cobalt manganese sulfide (CoMnS3) (P21/m, No. 11), (010)-oriented surface, 8.2 Å thick layer by PBEsol (remark: doubtful) → surface energy 0.80 J/m2
Au2Ag3Zn6 intermetallic (C2/m, No. 12), (100)-oriented surface, 12.5 Å thick layer by HSE06 (remark: doubtful: it includes the strain energy of another functional's geometry) → surface energy 0.76 J/m2
YAl intermetallic (Pm-3m, No. 221), (110)-oriented surface, 12.6 Å thick layer by PBEsol → surface energy 1.26 J/m2
Y3Co intermetallic (Pnma, No. 62), (001)-oriented surface, 12.3 Å thick layer by r2SCAN+rVV10 (remark: doubtful: it includes the strain energy of another functional's geometry) → surface energy 1.33 J/m2
MgZn4S4Te (11-20) (R3m, No. 160), 7.9 Å thick layer by PET-MAD-S 1.6 (machine-learned potential) → surface energy 0.40 J/m2
EuZn2Sn2 intermetallic (P4/nmm, No. 129), (100)-oriented surface, 4.5 Å thick layer by PBEsol+SOC → surface energy 0.71 J/m2
scandium nickel carbide (ScNiC2) (P4/nmm, No. 129), (100)-oriented surface, 6.7 Å thick layer by r2SCAN+rVV10 → surface energy 2.48 J/m2
Mg8AuAl2 intermetallic (Immm, No. 71), (001)-oriented surface, 7.1 Å thick layer by rev-vdW-DF2 (remark: doubtful: it includes the strain energy of another functional's geometry) → surface energy 0.76 J/m2
antifluorite magnesium methanide (111), 18.8 Å thick layer by PET-OMAD-S (machine-learned potential) → surface energy 0.93 J/m2
Sc6Te3SeS2 (010) (C2/m, No. 12), 11.6 Å thick layer by r2SCAN → surface energy 0.99 J/m2
CrB-type ScGa (100), 11.9 Å thick layer by LDA (remark: doubtful: it includes the strain energy of another functional's geometry) → surface energy 1.67 J/m2
CaCuBi intermetallic (P4/nmm, No. 129), (001)-oriented surface, 13.8 Å thick layer by r2SCAN → surface energy 0.38 J/m2